We ran PBEsol ΔSCF on r2SCAN+rVV10 geometries on a C atom (bonded to 3 H and Pt; one of 2 alike) of intact adsorbed Pt(MeCp)Me3 on pristine tungsten (110) substrate (coverage 0.88 per nm²) (remark: not checked against measurements; partly dissociated, with a bond stretched by over 18%; at best metastable, as a reacted form is lower) and found that its C 1s binding energy plus the adsorbate-free surface's work function, minus the 1s binding energy of C bonded to 3 H and Pt in gas-phase Pt(MeCp)Me3 is -1.23 eV.

We ran B2GP-PLYP-D3(BJ)//ωB97X-D3(BJ) on the gas-phase ion-pair formation e⁻ + CuF(hfac) → CuF⁺ + hfac⁻ + e⁻ (hfac: hexafluoroacetylacetonato) (remark: not checked against measurements) and found that its 0 K thermochemical limit for the reaction is 9.70 eV.

When a C interstitial defect (C_{i}) in beta-Ga2O3 (charge +4, no free-carrier scattering, averaged over directions) is calculated with r2SCAN + T-matrix and Boltzmann transport (remark: this method missed its lab check on dopants that give free carriers; the defect's scattering is probably a little low), the defect concentration giving ΔκL/κL,0 = −10% at room temperature is 7e+18 per cm³ and the defect concentration giving ΔκL/κL,0 = −50% at room temperature is 1e+20 per cm³.

We ran rev-vdW-DF2 on the band of the bend of OH bonded to Si (mixed with the Si-O stretch of OH bonded to Si; the higher in wavenumber of 2 such; one mode per cell) at the reacting site after the step La-O-H* + HfCl4 → La-O-HfCl3* + HCl (earlier: LaCp3 binds at O-H and loses Cp as CpH, then H2O replaces the grafted group's Cp with OH, releasing CpH (twice)) on (101) surface of α-cristobalite SiO2 with 4.9 Q³ silanols/nm² (1.6 nm² cell) (remark: such values missed their lab check in r2SCAN+rVV10; the product may have lower forms) and found that its harmonic wavenumber is 953 1/cm.

We ran hybrid DFT (HSE06) on a Zr–Sc defect pair (ZrAl–ScAl) in AlN (charge 0, spin 1/2, about C1 symmetry, nucleus: Al with 4 N at 1.86 to 1.91 Å, 3.08 Å from the atom with the most spin) and found that its aluminum-27 nuclear quadrupole coupling eQV_zz/h is 3.38 MHz, its quadrupolar asymmetry parameter ηQ is 0.57, its integrated spin magnetization in the atom's Voronoi volume is 0.071 electrons, its site-projected net spin of p character (PAW sphere) is 0.006 electrons and its integrated d spin density inside the atomic PAW sphere is 0.008 electrons.

When Hf0.5Zr0.5O2:(La,H) in the polar Pca2₁ phase, 3.12% cation-site La and 1.56% anion-site H (stress-free, one quasi-random Zr16Hf15LaO63H cell, uniform polarization reversal with oxygen crossing the cation planes, through Pbcm) is calculated with r2SCAN+rVV10, the mean anion–cation relative displacement is 0.703 Å and the path-averaged dynamical charge of the anion is -2.00 e.

We ran LAK on r2SCAN geometries on a Ga atom (bonded to 4 O; 3.31 Å from the defect) at an O vacancy holding two H (charge 0; as two H on metals; the missing O was bonded to 2 Ga and 1 Zn; nearest metals Ga at 1.7 Å, Ga at 1.9 Å, Zn at 2.0 Å, Ga at 3.0 Å and Ga at 3.2 Å) in amorphous gallium zinc oxide with an atomic Ga:Zn ratio of 5:1 (remark: such values missed their lab check; a learned potential made the glass) and found that its quadrupole interaction constant C_Q of the ⁷¹Ga nucleus is -13.4 MHz.

We ran r2SCAN molecular dynamics on the Te knock-on in Sb2Te3 (tetradymite structure, bonded to 3 Sb, 140-atom cell at 0 K, at r2SCAN+rVV10's lattice, kicked about 3° off [0001], 53° from pointing at a bonded neighbour, on a line that passes 2.3 Å from the Te atom 3.8 Å ahead, one trajectory after a recoil of 11.9 eV) and found that its PKA displacement at t = 7.85 fs is 0.33 Å, its PKA displacement at t = 10.54 fs is 0.44 Å, its PKA displacement at t = 16 fs is 0.67 Å, its PKA displacement at t = 24.58 fs is 1.00 Å, its PKA displacement at t = 37.08 fs is 1.44 Å and its PKA displacement at t = 54.73 fs is 2.00 Å.

We ran DD-r2SCAN on an O–P defect pair (O_{i}–P_{Si}) in β-Si3N4 (net spin 1 μB at charge -2 and 0 μB at charge -3, in a metastable form at charge -3) (remark: one charge is never the lowest (negative U); such values missed their lab check) and found that its vertical photoionization energy for electron emission from charge state -3 is 3.55 eV and its Eem^vert (h⁺ capture, initial q = -3) is 3.41 eV.

We ran r2SCAN+rVV10 on rescaled r2SCAN geometries on a N interstitial defect (N_{i}) in RuTi (Pm-3m) (under 1 bar each of NH3 and H2, if no compound forms) (remark: not checked against measurements) and found that its log10 of the nitrogen solubility (atoms per host atom) at 100 °C is -3.7.

When an O vacancy in a stack of monoclinic HfO2(010) sandwiched between Mo(110) electrodes (4.1 Å from the electrode's outer plane at interface 2, in the monoclinic HfO2, at a site bonded to 4 Hf, 9.4×10¹³ per cm²) is calculated with LAK (remark: one site in one model; only metastable here; not checked against measurements), the formation energy at the metal gate Fermi level, chemical potential from O2 molecules is 6.44 eV, the scavenging energy for moving this site's O to an interstitial site inside the electrode (negative = favourable) is 5.82 eV and the E(O moved to nearer interface) − E(O at this site) is 1.50 eV.

When O vacancy with added N near the amorphous HfO2/amorphous In2O3 interface (2.0 Å into the amorphous HfO2 from interface 1) is calculated with DFT (r2SCAN) (remark: one site in one model; shallow levels aren't counted; the passivant doesn't stay bonded at the defect; the defect moves or rebonds away from this site; includes a wider rearrangement of the stack; a more oxidized form may be more stable), the stable charge state at the a-In2O3 VBM is 5 e and the q(EF = E_CBM), a-In2O3 is 4 e.

We ran PBEsol ΔSCF on r2SCAN+rVV10 geometries on a Mo atom (bonded to 6 C, and to 4 Mo of the surface) of intact adsorbed Mo(C6H6)2 on pristine molybdenum (110) substrate (coverage 0.89 per nm²) (remark: not checked against measurements; partly dissociated, with a bond stretched by over 18%; less sure for a transition metal in a compound) and found that its Mo 3d5/2 BE shift from Mo with 12 bonded C neighbors in Mo(C6H6)2 vapor (WF of the adsorbate-free surface added) is -0.30 eV.

When Si3Ge (P-4m2) with S on 2.08% of the Si sites (7.5×10²⁰ cm⁻³) (ordered alloy, periodic array of neutral dopants, site beside 2 Si and 2 Ge, at the undoped r2SCAN lattice, site symmetry mm2) is calculated with DFT (r2SCAN) (remark: not checked against measurements; another form is close in energy, and other methods may prefer it), the strain along the c axis if the cell were allowed to relax is 0.133 %, the strain ⊥ c expected on cell optimisation is -0.046 %, the linear lattice dilation per unit dopant density is 0.18 Å³ and the theoretical shift in band-gap energy when only the dopants' lattice strain is included is -0.008 eV.

When a freestanding (100)-oriented ZrO2 thin film 6 cation layers thick, cut from the ferroelectric orthorhombic Pca2_1 phase (polar axis c, 1×2 cell, bare, doped with 1 N for O and 1 F for O per 51 Å² cell, dopants in the second cation layer) is calculated with r2SCAN+rVV10 (remark: not checked against measurements; the doped film is only metastable), the shortest interatomic distance between F and N is 2.91 Å and the average change in bond vectors far from the dopants is 0.02 Å.

We ran DFT (r2SCAN) on a H–B defect pair (H_{i}–B_{Be}) in α-BeO (charge 0, Cs symmetry, local vibrational mode: the 2nd highest of 3, a bend or wag of H across its bond to B) and found that its harmonic frequency shift on replacing the defect's hydrogen with deuterium is -507.1 1/cm and its ν(H)/ν(D) (harmonic, H → D at the defect) is 1.383.